Simulation summary

Calculations on ordered LiGaS1.5Te0.5 [C2, monoclinic] with HSE06 yield a theoretical direct band gap of 3.531 eV and a directionally averaged hole effective mass (harmonic mean) of 0.612 m₀.